First-principles data

compound & symmetry & method & E$_{form}$ [eV atom⁻¹] \\
\hline
Rb$_{6}$GaAs$_{3}$ & P2$_{1}$/m & r²SCAN+rVV10 & -0.56 \\